crystal	space group	system	theory	¹⁴N quadrupole coupling constant e²qQ/h [MHz]	local spin population from Voronoi analysis [electrons]
α-gallium(III) nitride	-	lithium-on-gallium substitution paired with a tin-on-gallium substitution, charge 0, spin 1/2, about C1 symmetry, nucleus: N with 3 Ga at 1.94 to 1.95 Å and 1 Li at 2.34 Å, with the most spin	r²SCAN on HSE06 geometries	3.64	0.708
β-silicon nitride	#176	silver interstitial, charge 0, spin 1/2, about C3h symmetry, nucleus: N with 3 Si at 1.75 to 1.77 Å and 1 Ag at 2.53 Å, 2.53 Å from the atom with the most spin, mean of 3 alike	r²SCAN on HSE06 geometries	-2.06	0.062